First-principles data

r2SCAN+rVV10 run on magnesium indium sulfide (MgIn2S4) [I-42m], at a temperature of 300 K finished: median heat-carrier MFP = 73 nm, median heat-carrier speed = 2.2 km/s, median lifetime of heat-carrying phonons = 26 ps